DFT results

compound & symmetry & system & theory & remark & result \\
\hline
Au$_{4}$AgZn$_{2}$Al & R$\bar{3}$m, no. 166 & neutral Al on the Ag site, cell size N$_{atoms}$ = 32 & r²SCAN & - & density of states within about 0.4 eV of the Fermi level 0.248 states/eV per atom \\
Mo3PbO8 & Immm & - & SevenNet-l3i5 (machine-learned potential) & doubtful: the cell and its end members may not have kept one structure & energy of mixing from PbO2 and MoO2 in the P42/mnm structure 2.353 meV/atom \\
Cu3Au-type PdCu$_{3}$ & - & Sn replacing Pd, site fraction 1/8 & HSE06 & - & density of states within about 0.4 eV of the Fermi level 0.198 states/eV per atom \\
BaAlGeF & P4/nmm, no. 129 & (101) surface, film thickness 7.7 Å & r²SCAN & - & surface energy 0.70 J/m² \\
ZrPd2Sb & P63/mmc & Ge substituting for Sb, 1 in 8 & PBEsol & - & substitution energy -0.04 eV \\
fergusonite LuNbO$_{4}$ & - & Br replacing O (4-fold site), site fraction 1/16 & HSE06 & - & lattice constant a 7.177 Å; lattice constant b 10.99 Å; lattice constant c 5.157 Å; mean distance from the doped site to its nearest neighbour 2.694 Å; change in volume per atom 6.928 % \\
W$_{4}$Ni$_{9}$ & R$\bar{3}$m, no. 166 & neutral missing W atom (16-fold site), nickel-rich, 52 atoms/cell & PBEsol & - & formation energy 3.29 eV \\
Sr3PtIn3Sn2 & P31m & neutral Sn-on-In antisite, 27-atom cell & PBEsol & - & density of states within about 0.4 eV of the Fermi level 0.363 states/eV per atom \\
Ti$_{3}$MoAl$_{2}$ & P$\bar{3}$m1, no. 164 & (10$\bar{1}$0) surface, film thickness 7.7 Å & EAM (force field) & - & surface energy 1.32 J/m² \\
HfZrS$_{2}$Te$_{2}$ & - & neutral missing Zr atom in a sheet, cell size N$_{atoms}$ = 36 & r²SCAN & doubtful: the moment doesn't fit the electron count, so bands are partly filled on this k-mesh & net spin moment of the cell 2.496 μB; largest spin moment on one atom 0.549 μB \\
La$_{6}$PdPt$_{3}$Ge$_{4}$ & C2, no. 5 & - & r²SCAN & - & volume 25.5 Å³ per atom \\
FeCo$_{2}$Ni & P4mm, no. 99 & - & BEEF-vdW & - & density of states within about 0.2 eV of the Fermi level 0.814 states/eV per atom; mean Fermi velocity 3.471 10⁵ m/s; spin polarisation near the Fermi level -60.08 %; largest spin moment on one atom 2.555 μB \\
AuCu$_{5}$ & Cmmm, no. 65 & (100) surface, film thickness 3.7 Å & HSE06 & doubtful: it includes the strain energy of another functional's geometry & surface energy 1.32 J/m² \\
Nb$_{2}$VC$_{2}$ & C2/m, no. 12 & (001) surface, film thickness 22.1 Å & r²SCAN & - & work function 3.21 eV \\
Rh$_{4}$Al & I4/m, no. 87 & - & PBEsol+DMFT & - & largest lasting moment of a d shell in the paramagnet 0.107 μB; largest instantaneous moment of a d shell 1.269 μB \\
CsCrSe2 & R-3m & (11-20) surface, 5.8 Å film & r²SCAN & - & mean distance to the nearest neighbour 2.765 Å; distance between the film's outermost nuclei 5.337 Å; shortest distance between two atoms 2.430 Å \\